Calculated properties

moissanite-6H (SiC), +1.5% [0001] uniaxial strain by HSE06 -> computed energy gap 2.86 eV [experiment: unstrained SiC (6H, P63mc): band gap = 3.0 eV (298 K)]
In2AlP3 (#156) by PBE0@PBE -> computed energy gap 2.61 eV